| compound | symmetry | case | functional | result |
|---|---|---|---|---|
| In3O4 | I41/amd | - | rSCAN | near-Fermi-level density of states (DOS, window half-width ≈ 0.4 eV) 0.192 states/eV per atom |
| hexagonal VS$_2$ | P6$_3$mc | substitutional Bi on the vanadium site ($\mathrm{Bi_{V}}$), 1 in every 8 substituted | vdW-DF-C09 | near-Fermi-level density of states (DOS, window half-width ≈ 0.4 eV) 0.607 states/eV per atom; DOS spin polarization near E$_F$ 18.58 %; net spin magnetisation per cell 3.864 Bohr magnetons; largest atomic spin magnetic moment 0.991 Bohr magnetons |